Compound & Space group & Method & Remark & m$_e$* [m_0] \\
\hline
tin cadmium zinc telluride (SnCd$_2$Zn$_3$Te$_6$) & P3m1 & DFT (LDA) & - & 0.89 \\
CsRbZn2P2 & P-3m1 & mTASK & - & 0.44 \\
Pb$_3$CdSe$_2$Te$_2$ & R3m & DFT-r2SCAN & - & 0.57 \\
scandium yttrium aluminum oxide (Sc$_2$YAlO$_6$) & R$\bar{3}$ & DFT-PBEsol & - & 1.75 \\
BaCa2I4Br2 & C2 & DFT-r2SCAN & doubtful & 0.77 \\
CuMgZnAlS$_4$ & I$\bar{4}$ & DFT-r2SCAN & - & 0.24 \\
silver mercury indium sulfide (AgHg$_2$InS$_4$) & I$\bar{4}$2m & DFT-r2SCAN & doubtful: the gap is so narrow that the bands may be inverted & 0.05 \\
Cd$_2$Zn$_2$S$_3$Se & Cmm2 & DFT-r2SCAN & - & 0.16 \\
Pb$_6$S$_5$Te & C2/m & r²SCAN-L & doubtful & 0.18 \\
potassium gold iodide (K$_5$AuI$_4$) & I4/mmm & DFT-PBEsol & - & 0.64 \\
BaSrCa2Sn2 & Pmn21 & DFT-PBEsol & doubtful: the gap is so narrow that the bands may be inverted & 0.16 \\
Y2In2AlN5 & R-3m & DFT-PBEsol & - & 0.38 \\
triclinic TlAgNa$_2$Br$_3$Cl$_3$ & #1 & DFT-PBEsol & - & 0.44 \\
Ba$_4$SnSiTe$_8$ & Pm & DFT-PBEsol & - & 0.48 \\
CsRb$_5$Cl$_2$Br$_4$ & C2/m & DFT-PBEsol & - & 0.38 \\
ZnCd5S4Se2 & Cm & r²SCAN+D4 & - & 0.14 \\